Computed values

- HfTi2SiO8 (Cmm2), substitutional vanadium on the titanium site (site 2 of 2), 1/4 substitution: r2SCAN meta-GGA net spin moment of the cell 1 μB, largest spin moment on one atom 0.838 μB
- Sr3Ti2SnO9 (P-3m1), neutral vacant strontium site (Va_Sr) (site 2 of 2), 30-atom supercell: TASK net spin moment of the cell 2 μB, largest spin moment on one atom 0.201 μB
- ZnAl2Te4 (P-42m), In substituting for Zn, 1 in 4: DFT (PBEsol) (remark: doubtful: the moment doesn't fit the electron count, so bands are partly filled on this k-mesh) net spin moment of the cell 0.808 μB, largest spin moment on one atom 0.148 μB
- ordered Cd0.5Zn0.5S0.125Se0.875 (Pm), substitutional thallium on the cadmium site (Tl_Cd) (site 4 of 4), 1/8 substitution: HLE16 (remark: doubtful: the moment doesn't fit the electron count, so bands are partly filled on this k-mesh) net spin moment of the cell 0.783 μB, largest spin moment on one atom 0.162 μB